Simulation summary

compound	symmetry	system	functional	remark	result
sapphire (Al2O3)	-	Ta-for-Al substitution, charge -1, spin 3/2, about C3 symmetry, nucleus: Ta with 6 O at 2.11 to 2.16 Å, part of the defect and with the most spin	DD-PBE0 on HSE06 geometries	transition-metal guests' couplings missed their lab check; much of the isotropic part may be the PAW potential's error; the PAW potential made test molecules' isotropic parts too large; the orbital term is left out, and may be large; the isotropic part lacks core polarization	isotropic ¹⁸¹Ta hyperfine coupling a -567 MHz
OH-functionalized amorphous InGaZnO4 (6.9 groups/nm²)	-	reaction O-SiH(NMe2)2* + H2O → O-SiH(NMe2)(OH)* + HNMe2 (co-reactant's ligand exchange; following O-H* + SiH(NMe2)3 → O-SiH(NMe2)2* + HNMe2; the grafted Si is bonded to one O of the surface), 1.16 nm² cell	rev-vdW-DF2//r²SCAN+rVV10	not checked against measurements; one patch of a glass that a learned potential made	adsorption energy before reaction (negative if bound) -0.73 eV; reaction energy (from the separated reactants to the separated products) -0.42 eV; reaction energy (from the separated reactants to the separated products, at the best site found) -0.48 eV; reaction energy (from the separated reactants to the adsorbed products, before desorption) -1.43 eV; desorption energy of the gaseous product 1.01 eV
bare (111)-oriented palladium surface	-	C atom (bonded to O and Mo, and to 2 Pd of the surface) of intact adsorbed Mo(CO)6, coverage 0.95 per nm²	RPBE ΔSCF on r²SCAN+rVV10 geometries	its lab check passed, but had no case like this; at best metastable, as a reacted form is lower	core-level C 1s binding energy (from the Fermi level, calibrated to one measured line) 285.40 eV
bare (111)-oriented aluminum surface	-	ordered monolayer of the phosphonic acid C2H7O3P (R-PO(OH)2 → RPO3H* + ½ H2, R = ethyl), 3.63 molecules per nm², 1 per cell	r²SCAN+rVV10 on rev-vdW-DF2 geometries	this kind of calculation missed its lab check; such changes were mostly too negative; a thicker slab binds a little more weakly	change in work function on coating -1.77 eV
cubic Y2O3	Ia-3	Cl on O's site, charge -1, spin 1, about C1 symmetry, nucleus: Y with 6 O at 2.23 to 2.38 Å, 3.47 Å from the atom with the most spin	PBEsol on HSE06 geometries	-	net spin on the atom (in its Voronoi cell) 0.113 electrons
Si2N2O	-	Si primary knock-on atom (PKA), sinoite structure, axes c < b < a, bonded to 3 N and 1 O, 200-atom cell at 0 K, kicked along [0.15 0.22 -1], 48° from pointing at a bonded neighbour, on a line that passes 0.8 Å from the N atom 3.1 Å ahead, one trajectory after a recoil of 61.6 eV	r²SCAN molecular dynamics	-	distance of the struck atom from its site (at 37.16 fs) 2.52 Å; distance of the struck atom from its site (at 54.68 fs) 2.47 Å; distance of the struck atom from its site (at 83.12 fs) 2.01 Å; distance of the struck atom from its site (at 123.6 fs) 1.46 Å; distance of the struck atom from its site (at 183.64 fs) 1.58 Å; distance of the struck atom from its site (at 275.7 fs) 1.03 Å
bare (111)-oriented iridium surface	-	ordered monolayer of the sulfonic acid C12H26O3S (R-SO3H → RSO3* + ½ H2, R = dodecyl), 3.93 molecules per nm², 1 per cell	BEEF-vdW on rev-vdW-DF2 geometries	not checked against measurements; a thicker slab probably binds a little more strongly	reaction energy per molecule (from the uncoated surface and the gas, negative if favourable) -1.33 eV
an O vacancy near the interface of amorphous Y2O3 on amorphous SiO2	-	3.0 Å into the amorphous SiO2 from interface 1, at a site bonded to 2 Si	HISS	one site in one model; a metastable level in HSE06; a nearby site is lower; a lower state of another sort isn't counted; includes a wider rearrangement of the stack; not converged with the cell's size; the same calculation in HSE06 missed its lab check	transition level above valence band of amorphous Y2O3 (+2/+1) 3.73 eV